DFT results

| formula | system | method | remark | result |
|---|---|---|---|---|
| amorphous SiO2 with 4.1 OH per nm² | tricarbonyl(trimethylenemethane)ruthenium adsorbed on a full inhibitor layer of (tert-butyl)(dimethylamino)dimethylsilane (bound by SiMe2(tBu)(NMe2) + H* → SiC6H15* + C2H7N; 2.1 per nm²), less one molecule per cell,, 1.45 nm² cell | r2SCAN+rVV10 | one patch of a glass that a learned potential made; the slab has a lower form | nearest-neighbor distance from the molecule's H to surface Si 2.91 Å; height of the precursor Ru atom above the topmost heavy atom of the undisturbed layer -0.6 Å; Bader charge of the adsorbate -0.01 e |
| bare Si0.5Ge0.5(100), with buckled dimers (p(2×2)) | SiH4 adsorbed, 1.22 nm² cell | r2SCAN+rVV10 | one random arrangement of the alloy | nearest-neighbor distance from the molecule's H to surface Si 1.81 Å; maximum fractional increase in the molecule's Si-H bond length upon adsorption 6 % |
| clean Si(100)-p(2×2) with buckled dimers | methylsilane adsorbed, 1.18 nm² periodic slab model | r2SCAN+rVV10 | - | nearest-neighbor distance from the molecule's H to surface Si 1.76 Å; maximum fractional increase in the molecule's Si-H bond length upon adsorption 5 % |
| amorphous Si3N4 with 4.3 NH2 and 4.3 NH per nm² | H2 adsorbed on a full inhibitor layer of HCOOH (bound by HCOOH + NH2* → CHO2* + NH3; 4.3 per nm²), 1.16 nm² cell | r2SCAN+rVV10 | one patch of a glass that a learned potential made; the slab has a lower form | nearest-neighbor distance from the molecule's H to surface Si 3.33 Å; Bader charge of the adsorbate 0.00 e |